{"compound": "the reaction NH* → H* + N* on Ru(10-11)", "method": "rev-vdW-DF2", "dTS(N-H), breaking bond [Å]": 1.52, "transition-state imaginary-mode wavenumber with immobile slab atoms, sign dropped [1/cm]": 1093, "Bader charge on the adsorbate in the transition state (net) [e]": -0.74, "ZPE correction to the forward barrier [eV]": -0.17}
{"compound": "Ge(111) capped by a monolayer of Cl, one on each topmost Ge", "system": "etch step H(g) → H (on its neighbour Ge), with none of the surface's bonds parted (the first reaction of H• near the Ge-Ge back bond of (*Ge)3GeCl), 1.25 nm² cell", "method": "HSE06-D3(BJ)//r2SCAN+rVV10 with a ωB97M-V cluster correction", "remark": "not checked against measurements", "energy of adsorption before the reaction step (negative if bound) [eV]": 0.00}
{"compound": "MoF₆ + H₂O₂ → Mo(OOH)F₅ + HF (gas-phase protonolysis)", "method": "ωB97X-D3(BJ)", "entropy of activation at 298 K and 1 bar (singlet pathway, from separated reactants) [J/(mol K)]": -163.8, "zero-point energy correction to the activation enthalpy from separated reactants (singlet pathway) [kJ mol⁻¹]": 0.4}
{"compound": "[Ru(HO₂)₃(H₂O)₃] in aqueous solution", "system": "octahedral, doublet, ligand bound by 3 O, protonated at O ×3; ligand, in any protonation state: peroxide", "method": "B3LYP-D4/C-PCM with 12 explicit outer waters", "avg. d(Ru–O_ligand) [Å]": 1.977, "⟨r(Ru–OH2)⟩ [Å]": 2.135, "no. of H-bonds donated to outer H₂O": 6, "number of solute–outer water hydrogen bonds with the solute as acceptor": 8}